bare Cu(111), reaction Hf(OiPr)4 → Hf(OiPr)3* + OiPr* (Hf(OiPr)4 = tetraisopropoxohafnium) at a full inhibitor layer of acetylacetone (enol) (bound by Hacac → C5H7O2* + ½ H2; 2.7 per nm²), 1.48 nm² cell, gas at 10 Pa | transition-state theory on optB88-vdW//r2SCAN+rVV10 (remark: not checked against measurements; a product has no bond to the surface, and might desorb; an unconfirmed saddle; includes a rearrangement of the surface; the inhibitors move aside, over an unknown barrier; with estimated vibrations) | log10 of the backward rate constant (s⁻¹) at 250 °C 1.2
clean TiN(100), reaction RuO4 → RuO3* + O* at a full inhibitor layer of pyridine (bound by pyridine → C5H4N* + ½ H2; 4.5 per nm²), surface cell area 1.78 nm², p = 10 Pa | transition-state theory on rev-vdW-DF2//r2SCAN+rVV10 (remark: not checked against measurements; from a constrained structure, not a true saddle; its electronic state is in doubt; other bonds change too; with estimated vibrations) | log10 of the backward rate constant (s⁻¹) at 250 °C -3.5
amorphous Al₂O₃ film surface with an areal OH density of 7.2/nm², reaction OH* + BuCCH → C6H9* + H2O (BuCCH = 1-hexyne), surface cell area 1.11 nm², p = 10 Pa | transition-state theory on ωB97M-V//r2SCAN+rVV10 (remark: r2SCAN+rVV10 missed its lab check on sticking probabilities; one patch of a glass that a learned potential made; the slab has a lower form) | log10 of the backward rate constant (s⁻¹) at 250 °C 10.7 | lg of the reactive collision probability at the surface at 250 °C -13.7
amorphous HfO₂ film surface with an areal OH density of 6.7/nm², reaction O-H* + BuCHCH2 → O-(BuCHCH2·H)* (BuCHCH2 = 1-hexene), surface cell area 1.19 nm², p = 10 Pa | transition-state theory on HSE06-D3(BJ)//r2SCAN+rVV10 (remark: r2SCAN+rVV10 missed its lab check on sticking probabilities; includes a surface proton's move; one patch of a glass that a learned potential made) | log10 of the backward rate constant (s⁻¹) at 250 °C -2.6
bare W(110), reaction HfCp(NMe2)3 → C11H22HfN3* + H* (by C-H scission; HfCp(NMe2)3 = (cyclopentadienyl)tris(dimethylamido)hafnium), 1.13 nm² cell, gas at 10 Pa | transition-state theory on r2SCAN+rVV10 (remark: this method missed its lab check on sticking probabilities; crowded by its periodic images) | log10 of the backward rate constant (s⁻¹) at 250 °C 1.8 | lg of the reactive collision probability at the surface at 250 °C 0.0
clean Mo(110), reaction MoOCl4 → MoOCl3* + Cl* at a full inhibitor layer of butylphosphonic acid (bound by BuPO3H2 → PC4H10O3* + ½ H2; 5.9 per nm²), less one molecule per cell,, surface cell area 1.54 nm², p = 10 Pa | transition-state theory on optB88-vdW//r2SCAN+rVV10 (remark: not checked against measurements; a product has no bond to the surface, and might desorb; each molecule is taken to wait as the bound ion; from a constrained structure, not a true saddle; the inhibitors move aside, over an unknown barrier; the reference layer relaxed to a lower form; the top may be a constrained point on the way into the layer; with estimated vibrations) | log10 of the backward rate constant (s⁻¹) at 400 °C 2.5
bare Co(0001), reaction MoCl5 → MoCl4* + Cl* at a full inhibitor layer of 3-hexyne (bound by hexyne → C6H9* + ½ H2; 3.4 per nm²), 1.47 nm² cell, gas at 10 Pa | transition-state theory on r2SCAN+rVV10 (remark: not checked against measurements; a product has no bond to the surface, and might desorb; each molecule is taken to wait as the bound ion; from a constrained structure, not a true saddle; with estimated vibrations) | log10 of the backward rate constant (s⁻¹) at 400 °C 9.2
amorphous Si3N4 with 4.3 NH2 and 4.3 NH per nm², carrying the product of N-H* + Mo(NMe2)4 → N-Mo(NMe2)3* + HNMe2, reaction Mo(NMe2)3* + H2 → MoH(NMe2)2* + HNMe2, surface cell area 1.16 nm², p = 10 Pa | transition-state theory on ωB97M-V//r2SCAN+rVV10 (remark: not checked against measurements; a structure isn't fully relaxed; its edge-sharing tetrahedra may be unusually reactive; one patch of a glass that a learned potential made; the reference surface relaxed to a lower form; the slab has a lower form) | log10 of the backward rate constant (s⁻¹) at 250 °C 7.6 | log10 of the rate coefficient for desorption of the gaseous product in s⁻¹ at 250 °C 12.9
clean Ru(0001), reaction Ru(cymene)(chd) → C16H21Ru* + H* (by C-H scission; Ru(cymene)(chd) = (1,3-cyclohexadiene)(p-cymene)ruthenium) at a full inhibitor layer of acetylacetone (enol) (bound by Hacac → C5H7O2* + ½ H2; 2.5 per nm²), less one molecule per cell,, surface cell area 1.57 nm², p = 10 Pa | transition-state theory on optB88-vdW//r2SCAN+rVV10 (remark: not checked against measurements; a spectator ligand has slipped on or left its metal; other bonds change too; the top may be a constrained point on the way into the layer; with estimated vibrations) | log10 of the backward rate constant (s⁻¹) at 250 °C 7.7
Cl-passivated Si(100)-2×1 with each dimer atom bonded to one Cl, reaction HfCl4 → HfCl4 (which only trades Cl with the surface, and is left with no bond to it), surface cell area 1.18 nm², p = 10 Pa | transition-state theory on HSE06-D3(BJ)//r2SCAN+rVV10 (remark: r2SCAN+rVV10 missed its lab check on sticking probabilities; a product has no bond to the surface, and might desorb) | log10 of the backward rate constant (s⁻¹) at 250 °C 3.7
Cu2O(100) with 5.6 bridging OH per nm² (a model of copper's native oxide), reaction O-H* + MoO2Br2 → O-MoO2Br* + HBr, 1.43 nm² cell, gas at 10 Pa | transition-state theory on optB88-vdW//r2SCAN+rVV10 (remark: r2SCAN+rVV10 missed its lab check on sticking probabilities; the path was followed in a higher electronic state) | log10 of the backward rate constant (s⁻¹) at 250 °C 6.9 | lg of the reactive collision probability at the surface at 250 °C -0.5
amorphous SiO₂ film surface with an areal OH density of 4.1/nm², reaction O-H* + InCp → O-In* + CpH (InCp = (cyclopentadienyl)indium), surface cell area 1.45 nm², p = 10 Pa | transition-state theory on ωB97M-V//r2SCAN+rVV10 (remark: r2SCAN+rVV10 missed its lab check on sticking probabilities; one patch of a glass that a learned potential made; the slab has a lower form) | log10 of the backward rate constant (s⁻¹) at 250 °C 5.3 | lg of the reactive collision probability at the surface at 250 °C -4.3
bare TiSi₂(001) in the C54 phase, reaction Ru(acac)2(CO)2 → Ru(acac)(CO)2* + acac* (with further changes of bonds; Ru(acac)2(CO)2 = bis(acetylacetonato)dicarbonylruthenium), surface cell area 1.57 nm², p = 10 Pa | transition-state theory on rev-vdW-DF2//r2SCAN+rVV10 (remark: this method missed its lab check on sticking probabilities; a higher saddle may lie on the way; a lower, reacted state exists; crowded by its periodic images; its electronic state is in doubt; other bonds change too; the slab has a lower form) | log10 of the backward rate constant (s⁻¹) at 250 °C 3.8